{"compound": "CaNi2Zn9", "space_group": "I41/amd", "method": "r2SCAN", "nearest-neighbour bond length d(Ni–Zn) [Å]": 2.48, "nearest-neighbour bond length d(Ca–Zn) [Å]": 3.23}
{"compound": "KCu2VBr8", "space_group": "P-1, no. 2", "method": "r2SCAN+rVV10", "nearest-neighbour bond length d(Cu–Br) [Å]": 2.37, "nearest-neighbour bond length d(V–Br) [Å]": 2.40, "nearest-neighbour bond length d(K–Br) [Å]": 3.25}
{"compound": "TaMn4Pt", "space_group": "F-43m", "method": "r2SCAN", "NN Mn–Mn separation [Å]": 2.41, "nearest-neighbour bond length d(Mn–Pt) [Å]": 2.86, "nearest-neighbour bond length d(Ta–Mn) [Å]": 2.86}
{"compound": "Tl2VHCl6", "space_group": "P21/c, no. 14", "method": "r2SCAN+U+rVV10", "nearest-neighbour bond length d(H–Cl) [Å]": 1.55, "nearest-neighbour bond length d(V–Cl) [Å]": 2.36, "nearest-neighbour bond length d(Tl–Cl) [Å]": 3.09}